GGA-PBEsol run on Mg2CdZn3O6 in R3 finished: density = 5.034 g/cm³, mean distance to the nearest neighbour = 1.984 Å, lattice constant a = 5.739 Å, lattice constant c = 15.72 Å, mean distance from Mg to its 4 nearest neighbours = 1.963 Å, mean distance from Cd to its 4 nearest neighbours = 2.166 Å
LDA run on GeSi5N8 in I-4, neutral Ge-on-Si antisite (site 2 of 2), 28-atom cell finished: mean outward shift of the defect site's first shell of neighbours = 0.086 Å, largest shift of a host atom = 0.090 Å
r²SCAN+rVV10 run on MoO₃-II, atomically thin sheet, layer number N = 1 finished: electron affinity = 6.65 eV; vs experiment: MoO3 (Pnma): electron affinity = 6.4 eV
GGA-PBE run on HfNb₂WO₈ in Pmmm, No. 47 (remark: doubtful: it includes the strain energy of another functional's geometry) finished: energy of mixing from HfNb3O8 and HfW3O8 in the Pmmm structure = 6.457 meV/atom
GGA-PBEsol run on InAlPSb in R3m, No. 160 finished: lattice constant a = 4.213 Å, lattice constant c = 21.08 Å, density = 4.527 g/cm³, mean distance to the nearest neighbour = 2.555 Å, shortest distance between two atoms = 2.509 Å
LDA run on CoWMo₂Si₈ in Immm, No. 71 (remark: doubtful: it includes the strain energy of another functional's geometry) finished: formation energy = -0.41 eV/atom
GGA-PBE run on GeSnPCl(112̄0) slab in R3m, No. 160, 3.9 Å thick (remark: doubtful: it includes the strain energy of another functional's geometry) finished: surface energy = 0.17 J/m2
optB88-vdW run on Al₂SeS in P6₃mc, No. 186, atomically thin sheet, 2 layers thick finished: theoretical band gap = 1.74 eV
GGA-PBEsol run on Li₅Sn₂(0001) slab in R3̄m, No. 166, 6.6 Å thick finished: surface energy = 0.76 J/m2
r²SCAN run on InAlS3 in Cc finished: hole mass (harmonic mean over directions) = 1.399 m_e
vdW-DF-C09 run on TaMoS4 in P-6m2, neutral Mo-on-Ta antisite, 24-atom cell, from the pure elements (remark: doubtful: it includes the strain energy of another functional's geometry) finished: formation energy = 0.37 eV
HSE06@PBE run on SnGe₃S₂Se₂ in Pm, No. 6, atomically thin sheet, 2 layers thick (remark: doubtful) finished: ionization energy = 5.15 eV